According to PBE0-D3(BJ), gaseous TaF4(NHtBu) has a shortest Ta-F distance (centre to ligand) of 1.865 Å, a longest Ta-F distance (centre to ligand) of 1.880 Å, a Ta-N distance (centre to ligand) of 1.932 Å, an intrinsic atomic orbital charge on the central Ta of 2.10 e and a Bader charge on the central Ta of 3.12 e.

According to PBE0-D3(BJ), gaseous TaF5(NH3) has a shortest Ta-F distance (centre to ligand) of 1.850 Å, a longest Ta-F distance (centre to ligand) of 1.882 Å, a Ta-N distance (centre to ligand) of 2.310 Å, an intrinsic atomic orbital charge on the central Ta of 2.20 e and a Bader charge on the central Ta of 3.26 e.

According to PBE0-D3(BJ), gaseous TaF5(NMe3) has a shortest Ta-F distance (centre to ligand) of 1.852 Å, a longest Ta-F distance (centre to ligand) of 1.884 Å, a Ta-N distance (centre to ligand) of 2.376 Å, an intrinsic atomic orbital charge on the central Ta of 2.19 e and a Bader charge on the central Ta of 3.25 e.